DFT results

Within r2SCAN+rVV10, ramsdellite titania is found to have a net magnetization of 0.00 μB/atom. Within HSE06 hybrid DFT, hexagonal strontium nickelate (P63/mmc, #194) is found to have a calculated direct band gap of 3.21 eV. Within r2SCAN meta-GGA, Mo3Re3Si2B (P-62m, #189) is found to have a calculated E_gap of 0.00 eV. Within r2SCAN meta-GGA, Mg3Pd3Sn2Ge (Imm2, #44) is found to have a formation energy of -0.51 eV/atom. Within DFT-LDA, hafnium(IV) nitride (C2/m, #12) is found to have a 1/α at 30.4 nm (TDDFT) of 8.8 nm, a 1/α at 58.4 nm (TDDFT) of 9.6 nm, a R(30.4 nm) from TDDFT of 1.85 % and a R(58.4 nm) from TDDFT of 11.1 %. Within r2SCAN meta-GGA, ScNi5H4 (C2/m, #12) is found to have a ρ of 7.16 g cm⁻³, an E_coh of 3.85 eV/atom and a DOS at E_F of 0.333 per eV per atom. Within isotropic Eliashberg theory in PBEsol, Li2HgSn (Fm-3m) is found to have a superconducting critical temperature T_c from the isotropic Eliashberg equations of 3.4 K. Within r2SCAN meta-GGA, Tm2AgIn (P4/mmm, #123) (remark: 4f moments left out) is found to have a net magnetization of 0.00 μB/atom. lithium calcium germanate (I-42m, #121) was studied in r2SCAN meta-GGA, where its effective hole mass m_h* along the direction of largest mass equals 2.89 m0, its energy separation to the next band at the valence band maximum equals 0.30 eV, its minimum energy separation to the next conduction band for states near the CBM equals 1.84 eV and its minimum splitting between the top two valence bands near the VBM equals 0.25 eV. Within r2SCAN meta-GGA, fluorite-type scandium dihydride (Fm-3m, #225) is found to have a ρ of 2.89 g cm⁻³, an E_compound − E_competing phases of -33 meV/atom, an E_coh of 3.65 eV/atom and a DOS at E_F of 0.22 per eV per atom. In the lab, it shows a density of 2.851 g/cm³ (X-ray). Within a learned potential, harmonic, on a structure that the potential relaxed and DFT didn't, LiWO4H (P21/c, #14) is found to have a MLIP-predicted lowest ω_opt(Γ) (< 0 if imaginary) of 37 cm-1, a highest zone-centre mode wavenumber from an ML force field neglecting LO/TO splitting of 3665 cm-1, a minimum phonon frequency over cell-doubling q-points with a machine-learned interatomic potential (negative values denote imaginary frequencies) of 23 cm-1, a frequency of the most unstable phonon mode with a machine-learned interatomic potential (negative, or 0 if all modes are stable) of 0 cm-1, an upper limit of the phonon spectrum predicted by an ML potential of 3667 cm-1 and a MLIP-predicted mean phonon wavenumber of 585 cm-1. CsNa2Bi (R-3m) was studied in DFT (PBE), where its atomic volume equals 42.6 Å^3/atom. Cs4W3Mo3O20 (C2) was studied in r2SCAN meta-GGA, where its ε_∞ equals 2.92, its lowest Γ-point optical vibrational wavenumber equals 34 cm-1 and its highest Γ-point phonon frequency including LO–TO splitting equals 988 cm-1. NaAlTe2 (I-42d, #122) was studied in r2SCAN meta-GGA, where its ρ equals 3.74 g cm⁻³ and its E_coh equals 3.14 eV/atom. Within HSE06 hybrid DFT, Cs4Cu2PdS6 (P-1, #2) is found to have a calculated E_gap of 2.06 eV. sodium cyanide (Imm2, #44) was studied in r2SCAN+rVV10, where its electron effective mass equals 1.23 m0.